First-principles data

TaW2 [Fmmm], (001) in-plane biaxial strain of -0.75% by r2SCAN -> lowest optical phonon at the zone centre (negative if imaginary) 119.4 cm⁻¹
Sr2ZrVO6 [P4/mmm] by PBE -> net moment 0.10 μB/atom
RuCo2Si6 [Immm] by PBEsol -> energy of formation -0.49 eV/atom
GeSi2 [I-4m2], ε_[001] = -1%, uniaxial by GLLB-SC -> calculated smallest direct gap 0.864 eV
ordered Mg0.5Zn0.5SnO3 [R3] by PBE -> mean electron mass 0.21 m_e
LiPb2ReO6 [Fm-3m] by MACE-MPA-0 (machine-learned potential) -> shear modulus (Hill average) 25.37 GPa, Young's modulus (Hill average) 68.75 GPa, elastic constant C11 99.36 GPa, elastic constant C12 68.76 GPa, elastic constant C44 35.60 GPa, Poisson's ratio (Hill average) 0.355
Ba3Ti2SnO9 [P4/mmm], (100) in-plane biaxial strain of +2.4% by SevenNet-l3i5 (machine-learned potential) -> volume 14.1 Å³/atom
ZnTe [P6_422] by GW (G₀W₀@PBE) -> calculated smallest direct gap 0.851 eV; vs experiment: ZnTe (zinc blende, F-43m): band gap 2.25 eV
YMn3Fe4O12 [Immm] by PBE+U -> volume 10.6 Å³/atom
In4Se3S [R3m], -0.8% biaxial strain in the (0001) plane by PBE+D3(BJ) -> hole mass (harmonic mean over directions) 0.121 m_e, mean in-plane stress, positive in tension -0.606 GPa
ordered Ga0.5In0.5N [P3m1] by PET-OMAD-S (machine-learned potential) -> volume 13.4 Å³/atom
Cs2YAgF6 [Fm-3m], +4.5% equibiaxial strain in (110), other strain components zero by PBE -> lowest optical phonon at the zone centre (negative if imaginary) 14.50 cm⁻¹, mean electronic relative permittivity 2.341, long-wavelength refractive index (mean over directions) 1.530
RbCdCl3 [P6_3mc], constrained to the RbCdBr3 lattice by PBEsol (remark: doubtful: the cells may differ in a second way, such as a distortion that only some of them made, so their differences needn't come from the stated change) -> hole mass (harmonic mean over directions) 1.628 m_e
In2Al2P3As [Pm] by PBEsol -> mean electron mass 0.32 m_e
orthorhombic NiGe, (001) in-plane biaxial strain of +2% by MS2 -> density of states within about 0.2 eV of the Fermi level 0.266 states/eV per atom
ordered CuGa0.5In0.5Se2 [I-4], (001) in-plane biaxial strain of +2.4% by PBE0 (remark: doubtful: it includes the strain energy of another functional's geometry) -> energy relative to the unstrained cell 0.821 meV/atom
PtCu5 [P-3m1] by PBE -> density of states within about 0.2 eV of the Fermi level 0.334 states/eV per atom
GeSiO4 [I-4] by PBE -> lowest optical phonon at the zone centre (negative if imaginary) 144.6 cm⁻¹, mean electronic relative permittivity 2.474, long-wavelength refractive index (mean over directions) 1.573, birefringence (extraordinary less ordinary index) 0.013
ordered ZnS0.5Se0.5 [Pmn2_1] by vdW-DF-cx -> calculated band gap 1.63 eV
Sc5Al2N7 [C2/m] by PBEsol (remark: doubtful: the gap is so narrow that the bands may be inverted) -> hole mass (harmonic mean over directions) 0.388 m_e
RbLiTa2O6 [Amm2], -3% biaxial strain in the (001) plane by PBE -> volume 12.7 Å³/atom
CsKAgBiBr6 [F-43m] by PBEsol -> hole mass (harmonic mean over directions) 0.341 m_e
AgGaSSe [Pm], (010) in-plane biaxial strain of -0.75% by PBE+D3(BJ) (remark: doubtful) -> density of states within about 0.2 eV of the Fermi level 0.354 states/eV per atom, energy relative to the unstrained cell 0.801 meV/atom
GaZnInO4 [R3m] by SevenNet-0 (machine-learned potential) (remark: without LO-TO splitting) -> top optical phonon 593 cm-1